According to DD-PBE0 on HSE06 geometries, N on As's site next to a vacancy of As in zinc-blende GaAs (space group F-43m) (charge 0, spin 1/2, about C1 symmetry, nucleus: Ga with 3 As at 2.49 to 2.60 Å and 1 Ga at 2.90 Å, 4.12 Å from the atom with the most spin) (remark: this charge is never the stable one) has a net spin on the atom (in its Voronoi cell) of 0.038 electrons. According to r²SCAN+rVV10, a stack of MoS2, WS2 and WS2 (bottom to top) in AbA BcB CbC stacking (site order bottom to top, uppercase = anion, coherently strained layers) (remark: not checked against measurements) has a valence band maximum relative to the vacuum above (at Γ) of -5.434 eV, a share of the valence band maximum on layer 1 from the bottom of 13 %, a share of the valence band maximum on layer 2 from the bottom of 61 %, a share of the valence band maximum on layer 3 from the bottom of 26 %, a conduction band minimum relative to the vacuum above (at K) of -4.413 eV and a share of the conduction band minimum on layer 1 from the bottom of 100 %.